DFT results

Q: What does DFT-r2SCAN give for Ga-site Al near the a-HfO₂/a-InGaZnO₄ interface (depth in a-InGaZnO₄ = 1.0 Å, relative to interface 1) (remark: one site in one model; shallow levels aren't counted)?
A: The thermodynamically stable charge state for all Fermi levels in the gap of amorphous InGaZnO₄ is 0.00 e.

Q: What does DFT-r2SCAN give for an O atom (bonded to 2 In and 1 Zn; 3.80 Å from the defect) at an O vacancy (charge +2; the missing O was bonded to 2 In and 2 Zn; nearest metals Zn at 2.3 Å, In at 2.4 Å, Zn at 2.5 Å, In at 2.6 Å and Zn at 3.0 Å) in amorphous In-Ga-Zn-O (In:Ga:Zn = 5:1:6) (remark: not checked against measurements; a learned potential made the glass; without the cell's charged background, about 0.2 eV higher per unit of positive charge; with the core hole its sign may differ)?
A: The O 1s binding energy shift in the initial-state approximation, relative to the O mean in the pristine film is -0.50 eV and the O 1s binding energy shift without final-state effects, relative to the same atom in the absence of the defect is -0.04 eV.

Q: What does DFT-PBEsol give for In on Ti's site next to a vacancy of Ti in alpha-Ti [P63/mmc] (in the lowest form on its migration path)?
A: The local moment of the impurity atom is 0.0 Bohr magnetons and the defect-induced magnetic moment change ΔM is 0.0 Bohr magnetons.

Q: What does HSE06-D3(BJ)//r2SCAN+rVV10 give for the reaction O-H* + Hf(NEtMe)4 → O-Hf(NEtMe)3* + HNEtMe (Hf(NEtMe)4 = tetrakis(ethylmethylamido)hafnium) at a full inhibitor layer of aniline (bound by aniline + OH* → C6H6N* + H2O; 4.2 per nm²) on OH-terminated amorphous HfO₂ (6.7 OH nm⁻²) (1.19 nm² of surface per supercell) (remark: not checked against measurements; a surface atom is drawn up, over an unknown barrier; an unconfirmed saddle; crowded by its periodic images; one patch of a glass that a learned potential made)?
A: The activation barrier from the adsorbed state is 2.46 eV.

Task: estimate the rev-vdW-DF2//r2SCAN+rVV10 result for the reaction Zr* + F* + Hacac(g) → Zr(acac)* + HF(g) at a top Zr atom (originally bonded to already come out onto the surface, 6.4 Å from its site, and has 6 F) on fluorinated monoclinic ZrO₂(-111) surface at a F coverage of 18.0 nm⁻² (with surface reconstruction, 1.33 nm² surface cell) (remark: not checked against measurements; includes a rearrangement of the surface; the surface has many rebuilt forms, and lower ones may exist; the surface is metastable, as it has a lower form).
Answer: reaction energy for uptake of the ligand -0.74 eV

Task: estimate the RPBE//rev-vdW-DF2 result for the reaction HF* → F* + H* on Ru(0001) precovered with 9.8 F per nm² (1.02 nm² cell) (remark: not checked against measurements; an adsorbed state may be short-lived).
Answer: reaction energy for separately adsorbed reactants and products 0.59 eV

Task: estimate the r2SCAN+rVV10 result for a surface O atom (bonded to Si, and to Si of the adsorbate; 0.3 Å below the adsorbate-free surface's top heavy atom; one of 2 alike) beside the adsorbed product of the step O-H* + O-SiH2I* → (O)2SiH2* + HI (earlier: SiH2I2 binds at O-H and loses I as HI) on amorphous SiO₂ with a surface OH density of 4.1 nm⁻² (surface concentration Γ = 0.69 nm⁻²) (remark: one small patch, and a learned potential made the glass; the surface is metastable, as it has a lower form; the product may have lower forms).
Answer: d(O–Si) 1.62 angstrom and length of the O-Si bond to the adsorbed species 1.63 angstrom

Q: What does transition-state theory on r2SCAN+rVV10 (no better than guessing on published processes) give for the initial uptake of dicarbonyl(methylcyclopentadienyl)(nitrosyl)molybdenum after the inhibitor butanethiol (100 Pa; a layer with a one-molecule gap in each cell wherever it stays) on bare TiN(100) versus amorphous SiO2 with 4.1 OH per nm² (precursor at 10 Pa) (remark: this method missed its lab check on sticking probabilities; first steps on ideal surfaces, not a film's selectivity; one patch of a glass that a learned potential made; the limits are for a further step that takes 1 s or no time; the slab has a lower form; this approach missed its lab check on selectivity; uptake on TiN(100) is rough)?
A: The lower end of the estimated range of log10 of the TiN(100) versus SiO₂ uptake-rate ratio at 350 °C is -9.2 and the log10(r_TiN(100)/r_SiO₂) upper bound (350 °C) is -7.3.